Simulation summary

r2SCANh run on LiCa2AgCl6 (R3), -1% biaxial strain in the (0001) plane finished: calculated band gap = 5.1 eV
TPSSh run on trigonal ordered Hf0.8Zr0.2S1.2Se0.8 (P3m1), at p = 1 GPa finished: calculated band gap = 1.1 eV
HSE12s run on RuCoCuAl (P4mm) finished: calculated band gap = 0.0 eV
B3LYP run on corundum-type Mg4O9Ta2, (0001)-plane biaxial strain: +1.5% finished: calculated band gap = 6.1 eV
rev-vdW-DF2 run on triclinic C11H8BrN3O (P-1), at p = 2 GPa finished: calculated band gap = 2.0 eV
optB88-vdW run on hexagonal Cu6Ti2W (P6/mmm) finished: calculated band gap = 0.0 eV
r²SCAN run on monoclinic Ag3AuBa3In2 (Cm), (100)-plane biaxial strain: -0.5% finished: calculated band gap = 0.0 eV
HSE run on orthorhombic Al5Sb3Se3 (Pmm2), uniaxial strain ε = +1.6% along [010] finished: calculated band gap = 1.5 eV